DFT results

ordered Rb0.5K0.5CaP (P4mm) by r²SCAN → calculated density 2.290 g/cc, mean distance to the closest neighbouring atom 3.034 Å, lattice parameter a 5.039 Å, c 7.617 Å, ⟨d⟩ from the P site to its 4 NNs 2.885 Å
Mg-Hf-Pd compound MgHfPd2 (P4/mmm) by GGA-PBEsol → Debye temperature from elastic constants 250.9 K
niobium arsenide (Nb3As) (Pm-3n) by BEEF-vdW (remark: without LO-TO splitting) → top zone-centre optical mode 263 cm-1
ZnC4H4SeS3 (P1), at 2 GPa by HSE → calculated E_g (direct) 2.929 eV
iridium zinc silicide (Ir2ZnSi) (P4/mmm) by SevenNet-0 (machine-learned potential) → lowest q = 0 optical phonon frequency ν_opt (minus sign if imaginary) 65.23 cm-1
ordered Ga0.5Al0.5As0.75Sb0.25 (C2) by GGA-PBEsol (remark: doubtful) → low-frequency dielectric constant 14.4
strontium lead sulfide (Sr2PbS4) (P21/m) by GGA-PBEsol → lowest q = 0 optical phonon frequency ν_opt (minus sign if imaginary) -84.23 cm-1
GaAl2P2As (P3m1), +0.75% biaxial strain in the (0001) plane by HSE → calculated E_g (direct) 2.436 eV
ordered Sn0.4Si0.3Ge0.3 (Cm) by r²SCAN → atomic volume 26.3 Å³/atom
ordered In0.75Ga0.25Sb (Pm) by GGA-PBEsol → lowest q = 0 optical phonon frequency ν_opt (minus sign if imaginary) 27.80 cm-1
ordered In0.75Al0.25P0.75Sb0.25 (Cm) by HSE → calculated band-gap energy 0.74 eV
potassium iridium sulfide (KIrS2) (P-3m1) by GGA-PBEsol (remark: without LO-TO splitting) → top zone-centre optical mode 345 cm-1
Nb3Ta2Mo (Amm2) by SCAN+rVV10 → density of electronic states g(E) within roughly 0.2 eV on either side of the Fermi level 1.130 states/eV per atom
Nb-Co-Cu compound Nb3Co2Cu (P-3m1), +2% uniaxial strain along [11-20] by HISS → calculated band-gap energy 0.00 eV
tetragonal hafnium(IV) oxide, +1.5% uniaxial strain along [001] by r²SCAN → lowest q = 0 optical phonon frequency ν_opt (minus sign if imaginary) 56.23 cm-1
Rb4H4TeS3 (Cm) by BLYP+D3 → atomic volume 27.4 Å³/atom
cadmium beryllium zinc sulfide (CdBeZn2S4) (P3m1) by r²SCAN → lattice parameter a 3.782 Å, c 12.66 Å, calculated density 4.027 g/cc, mean distance to the closest neighbouring atom 2.272 Å, minimum first-shell distance around Zn 2.306 Å, d_max from Zn to its first coordination shell 2.333 Å
Ga3B3As4Sb2 (P3m1), on the lattice of Al3B3As4Sb2 by GGA-PBEsol → density of electronic states g(E) within roughly 0.4 eV on either side of the Fermi level 0.143 states/eV per atom
Ba4Sn2SeS7 (P1) by r²SCAN → mean high-frequency relative permittivity 4.610, orientationally averaged refractive index in the long-wavelength limit 2.147
Ba2NbS2Se2 (I4/mmm) by PET-OMat-S (machine-learned potential) → bulk modulus 53 GPa
Ti-Cu compound Ti4Cu (I4/mmm) by SevenNet-l3i5 (machine-learned potential) → bulk modulus 116 GPa
Y-Ti-Ir compound YTiIr2 (P4/mmm) by vdW-DF-cx → ΔE_f -0.83 eV atom⁻¹
ordered In0.5Ga0.5BN2 (I-42m), -0.8% biaxial strain in the (110) plane by r²SCAN → lattice parameter a 4.080 Å, c 8.764 Å, calculated density 5.968 g/cc, mean distance to the closest neighbouring atom 1.741 Å, minimum first-shell distance around Ga 1.927 Å, d_max from Ga to its first coordination shell 1.933 Å
ordered Ta0.2Nb0.8N (P-6m2) by LDA → density of electronic states g(E) within roughly 0.2 eV on either side of the Fermi level 0.115 states/eV per atom
MnIn (P6/mmm) by HSE12 → net magnetization 2.08 μB per atom
ordered Cd0.5Zn0.5S0.25Te0.75 (P3m1) by r²SCAN → effective mass of electrons 0.13 m_0
Co-Ni compound CoNi3 (C2/m) by GGA-PBEsol → density of electronic states g(E) within roughly 0.4 eV on either side of the Fermi level 1.296 states/eV per atom, DOS spin polarization near E_F -63.85 %, highest spin magnetic moment among all atomic sites 1.695 μ_B; vs measured: CoNi3 (Fm-3m): ordered moment = 1.9 μB (for Co, neutron diffraction)
Y-Au compound YAu5 (P6/mmm) by HSE → atomic volume 20.4 Å³/atom
BaSr2Mn2O8 (R3m) by LDA+U → highest spin magnetic moment among all atomic sites 1.754 μ_B
ordered In0.75Al0.25Sb (P3m1) by GGA-PBEsol → atomic volume 33.2 Å³/atom
SrCaPt2Ga (Imm2), -0.5% biaxial strain in the (010) plane by GGA-PBEsol → density of electronic states g(E) within roughly 0.2 eV on either side of the Fermi level 0.400 states/eV per atom, E(ε) − E(0) 0.522 meV/atom, mean in-plane normal stress in the tension-positive convention -0.741 GPa
calcium magnesium palladium silicide (CaMgPd2Si2) (P-3m1) by PET-OMAD-S (machine-learned potential) → lowest q = 0 optical phonon frequency ν_opt (minus sign if imaginary) 99.73 cm-1